* Sn2NBr, sheet, +1.6% uniaxial strain in its plane, at right angles to a shortest lattice vector: HSE06@PBE calculated bandgap 1.10 eV
* Ru2GeSi [Pmn21]: MACE-MPA-0 (machine-learned potential) minimum optical phonon frequency ω_min at the Γ point (imaginary modes negative) 109.8 1/cm
* Ba2ZnWO6 [Fm-3m]: GW (G0W0 from PBE) calculated minimum vertical band gap 4.443 eV
* MgSnCSe [R3m]: DFT (LDA) enthalpy of formation 0.43 eV/atom
* Ta5Ti2Ru7 [P4/mmm], +1.5% biaxial strain in the (001) plane, other dimensions held: DFT (PBEsol) mean nearest-neighbour (NN) spacing 2.699 angstrom, shortest Ta–neighbor distance in the first coordination shell 2.678 angstrom, longest center-to-vertex distance in the Ta coordination polyhedron 3.385 angstrom
* In3ScN4 [Pm], on the lattice of In3AlN4: DFT (PBEsol) mean nearest-neighbour (NN) spacing 2.073 angstrom, mean bond length between the Sc site and its 4 nearest neighbours 2.047 angstrom
* TbNdNi2As2 [P63/mmc]: DFT (PBE) a 4.101 angstrom, length of lattice vector c 15.74 angstrom
* chromium phosphorus tetrasulfide, two-dimensional crystal: rSCAN calculated bandgap 1.24 eV